Simulation summary

Compound & Symmetry & Method & Optical birefringence & Optical index n \\
\hline
K2NiF4-type Ba$_{2}$SnO$_{4}$ & - & r²SCAN, of the electrons alone, at long wavelengths & 0.027 & 1.998 \\
ZrSi2O6 & C2/c & r²SCAN, of the electrons alone, at long wavelengths & 0.058 & 1.729 \\
ordered Hf$_{0.5}$Zr$_{0.5}$O$_{2}$ & P2$_{1}$/c, #14 & HSE06, of the electrons alone, at long wavelengths & 0.120 & 2.052 \\
BaLa$_{2}$ZnO$_{5}$ & I4/mcm, #140 & HSE06, of the electrons alone, at long wavelengths & 0.021 & 2.040 \\
ordered Ba$_{0.5}$Ca$_{0.5}$O$_{2}$ & P-1, #2 & r²SCAN, of the electrons alone, at long wavelengths & 0.132 & 1.825 \\
BiAuO$_{2}$ & C2/c, #15 & r²SCAN, of the electrons alone, at long wavelengths & 0.634 & 2.538 \\
Bi$_{2}$Ti$_{4}$O$_{11}$ & C2/m, #12 & HSE06, of the electrons alone, at long wavelengths & 0.166 & 2.356 \\
BaSrMgTeO$_{6}$ & F-43m, #216 & HSE06, of the electrons alone, at long wavelengths & 0.000 & 1.865 \\